DFT results

DFT-r2SCAN run on Au2CuSn (R3m), Pt_Au center (10-fold site), 1 in every 16 substituted finished: average DOS within approximately ±0.4 eV of the Fermi level = 0.330 states/eV per atom
DFT-r2SCAN run on W2Ru5Co (Amm2), Mo_W center (site 1 of 2), 1 in every 8 substituted finished: average DOS within approximately ±0.4 eV of the Fermi level = 0.877 states/eV per atom
DFT-r2SCAN run on Rh4Cu5 (I4/mmm), neutral Cu_Rh center, cell size N_atoms = 27 finished: average DOS within approximately ±0.4 eV of the Fermi level = 1.006 states/eV per atom
DFT-r2SCAN run on TiMo3Te8 (Pmm2), I_Te center (site 3 of 4), 1 in every 16 substituted finished: average DOS within approximately ±0.4 eV of the Fermi level = 0.343 states/eV per atom
DFT-PBEsol run on ReGa3 (P4_2/mnm) finished: average DOS within approximately ±0.4 eV of the Fermi level = 0.500 states/eV per atom
r2SCAN+SOC run on Ru7IrSi8 (Fmmm), neutral V_Si center (next to 2 Ir and 6 Ru), cell size N_atoms = 32 (remark: doubtful) finished: average DOS within approximately ±0.4 eV of the Fermi level = 0.168 states/eV per atom
r2SCAN+rVV10 run on D019 Mn3Ga, Fe_Ga center, 1 in every 6 substituted (remark: not the ground state) finished: average DOS within approximately ±0.4 eV of the Fermi level = 0.664 states/eV per atom, degree of spin polarisation around EF = -45.42 %, net spin magnetization integrated over the cell = 68.08 Bohr magnetons, maximum local spin moment = 3.750 Bohr magnetons
r2SCAN+rVV10 run on Ti2WMoTe8 (P-6m2), neutral V_Mo center, cell size N_atoms = 48 finished: average DOS within approximately ±0.4 eV of the Fermi level = 0.464 states/eV per atom
DFT-HSE06 run on SrRuFeGe2 (I-4m2), neutral V_Sr center, cell size N_atoms = 25 finished: average DOS within approximately ±0.4 eV of the Fermi level = 0.291 states/eV per atom, degree of spin polarisation around EF = 6.90 %, net spin magnetization integrated over the cell = 12.93 Bohr magnetons, maximum local spin moment = 3.051 Bohr magnetons
r2SCAN+SOC run on D019 Ti3In finished: average DOS within approximately ±0.4 eV of the Fermi level = 1.126 states/eV per atom
DFT (LDA) run on CdI2-type ZrTe2, Pb_Zr center, 5.56% Pb substitution finished: average DOS within approximately ±0.4 eV of the Fermi level = 0.339 states/eV per atom
AM05 run on L12 Ni3Al, Pb_Ni center, 4.17% Pb substitution finished: average DOS within approximately ±0.4 eV of the Fermi level = 0.963 states/eV per atom, net spin magnetization integrated over the cell = 0.013 Bohr magnetons, maximum local spin moment = 0.001 Bohr magnetons
r2SCAN+SOC run on A15 Mo3Ge, Sn_Mo center, 1 in every 24 substituted finished: average DOS within approximately ±0.4 eV of the Fermi level = 0.515 states/eV per atom
BEEF-vdW run on PdTe (R3m) finished: average DOS within approximately ±0.4 eV of the Fermi level = 0.471 states/eV per atom
r2SCAN+rVV10 run on WPd2 (Immm), neutral V_W center, cell size N_atoms = 27 finished: average DOS within approximately ±0.4 eV of the Fermi level = 0.584 states/eV per atom
DFT (LDA) run on La6As2SbBi3 (P-1) finished: average DOS within approximately ±0.4 eV of the Fermi level = 0.204 states/eV per atom
DFT-PBEsol run on ordered ScTe0.5Se0.5 (P6_3/mmc), I_Te center, 1 in every 8 substituted finished: average DOS within approximately ±0.4 eV of the Fermi level = 0.475 states/eV per atom
HSE12s run on HfPdCu (P4/nmm), neutral V_Cu center, cell size N_atoms = 24 finished: average DOS within approximately ±0.4 eV of the Fermi level = 0.305 states/eV per atom
EV93 run on Nb3Co8Al (P3m1) finished: average DOS within approximately ±0.4 eV of the Fermi level = 1.292 states/eV per atom, degree of spin polarisation around EF = -14.49 %, maximum local spin moment = 0.984 Bohr magnetons
PBEsol+D3 run on Ba2SrCu3As3 (R32) finished: average DOS within approximately ±0.4 eV of the Fermi level = 0.291 states/eV per atom
HSE12s run on Ru6Al5P (Immm) finished: average DOS within approximately ±0.4 eV of the Fermi level = 0.390 states/eV per atom
DFT-r2SCAN run on ordered Hf0.5Ti0.5N (R-3m), neutral V_Hf center, cell size N_atoms = 28 finished: average DOS within approximately ±0.4 eV of the Fermi level = 0.286 states/eV per atom
HISS run on TaNb3Cr3 (P6mm) finished: average DOS within approximately ±0.4 eV of the Fermi level = 0.554 states/eV per atom, energy of mixing ΔE_mix (reference states: Ta4Cr3 and Nb4Cr3, both in space group P6/mmm) = -3.386 meV per atom
DFT-PBEsol run on ScTi5N6 (C2/m), S substituting for N (site 2 of 2), 1 in 24 finished: average DOS within approximately ±0.4 eV of the Fermi level = 0.385 states/eV per atom
rVV10 run on NbW3Se6Te2 (P3m1), Sb_Te center (site 1 of 2), 1 in every 8 substituted finished: average DOS within approximately ±0.4 eV of the Fermi level = 0.393 states/eV per atom
DFT-PBEsol run on Rh3CuAl4 (Pmmm), neutral Rh-on-Al antisite (next to 8 Rh), 32-atom cell finished: average DOS within approximately ±0.4 eV of the Fermi level = 0.451 states/eV per atom
optB86b-vdW run on Pt6PdSn (P4/mmm), Cd_Sn center, 1 in every 4 substituted finished: average DOS within approximately ±0.4 eV of the Fermi level = 1.051 states/eV per atom
DFT-HSE06 run on PbO2 (Pnma), Pt_Pb center, 1 in every 8 substituted (remark: doubtful: the average over energy may be far from the value at the Fermi level itself, and can even change the other way) finished: average DOS within approximately ±0.4 eV of the Fermi level = 0.023 states/eV per atom
r2SCAN-L run on gamma-Nb4N3 (I4/mmm), Mg substituting for Nb (5-fold site), 5% Mg finished: average DOS within approximately ±0.4 eV of the Fermi level = 0.413 states/eV per atom
r2SCAN+rVV10 run on TiWCo3Al3 (P-4m2), neutral V_Co center (next to 4 Al, 4 Co and 4 W), cell size N_atoms = 32 finished: average DOS within approximately ±0.4 eV of the Fermi level = 0.591 states/eV per atom, degree of spin polarisation around EF = -17.51 %, net spin magnetization integrated over the cell = 22.24 Bohr magnetons, maximum local spin moment = 1.825 Bohr magnetons
DFT-r2SCAN run on Rh3PtAl4 (P4/mmm), neutral Rh_Al center (next to 8 Rh), cell size N_atoms = 32 finished: average DOS within approximately ±0.4 eV of the Fermi level = 0.409 states/eV per atom
BLYP run on Y6PAs5 (C2/m), Zr_Y center (site 1 of 2), 1 in every 18 substituted (remark: doubtful) finished: average DOS within approximately ±0.4 eV of the Fermi level = 0.146 states/eV per atom